Sr2HFCl2 (P-4m2) was studied in DD-RSH-CAM, where its calculated largest eigenvalue gap in the neighborhood of the Fermi level equals 7.201 eV and its calculated ε(lowest unoccupied) − ε(highest occupied) equals 7.201 eV.

Within revTPSS, W3B (Cmcm, #63) is found to have a mean density of states in a window of roughly ±0.4 eV centred on E_F of 0.524 states/eV per atom.

B2 CoTi (Pm-3m, #221) was studied in r²SCAN, where its mean atomic volume equals 13.4 Å³/atom.

Sb_S (site 1 of 8) in SnZr2HfS8 (P3m1, #156) (substitution level 1/24) was studied in rVV10, where its energy of substitution equals 2.06 eV.

In12PtPdCa2 (I4/mmm, #139) was studied in PET-OMat-S (machine-learned potential), where its polycrystalline transverse sound velocity equals 1.484 km s⁻¹ and its elastic-constant Debye temperature T_D equals 166.8 K.

Cr_Al (6-fold site) in delta-Al3Pd2 (P-3m1, #164) (substitution level 1/27) was studied in LDA, where its mean density of states in a window of roughly ±0.4 eV centred on E_F equals 0.296 states/eV per atom, its degree of spin polarisation around E_F equals 15.80 %, its total magnetic moment per cell equals 4.017 Bohr magnetons and its largest local magnetic moment (spin contribution) equals 3.382 Bohr magnetons.

Within rVV10, Pt3SnS2Se6 (Pm, #6) is found to have a ΔH_f of -0.37 eV per atom.

Within PET-OMat-S (machine-learned potential), CuZr6Te2 (P-62m, #189) is found to have a ΔH_f of -0.49 eV per atom.

Within TM, W_Nb in Cr3Si-type RhNb3 (with 4.17% tungsten) is found to have a mean density of states in a window of roughly ±0.4 eV centred on E_F of 0.924 states/eV per atom.

Within TM, V_Se^0 (next to 3 Cr and 1 Zn) in GaCr3Zn2Se8 (R-3m, #166) (28-atom host supercell, chemical potentials taken from the elemental phases) (remark: not the ground state; doubtful: it includes the strain energy of another functional's geometry) is found to have a defect formation energy of 3.29 eV.

Within r²SCAN, the (001) surface of Nb8Fe (Fmmm) (20.5 Å film) is found to have a calculated energy band gap of 0.00 eV.

Within PBEsol, Li2BaSiSTeSe2 (Cm) is found to have a direction-averaged hole mass m_h (harmonic mean) of 0.650 m_e, a G_VRH of 16.88 GPa, a VRH-averaged elastic modulus E of 43.57 GPa, a largest normal-mode wavenumber at the simulation cell's Brillouin-zone center of 490.1 cm⁻¹, a ΔH_mix relative to Li2BaSiSSe3 (Cm) and Li2BaSiSTe3 (Cm) of 6.324 meV/atom and a Poisson's ratio ν_H in the Hill approximation of 0.290.